DFT results

AgAuCu3In (space group P-3m1, No. 164), 100% unlike-species pairs, P-3m1 ordering / HISS / calculated electronic band gap 0.00 eV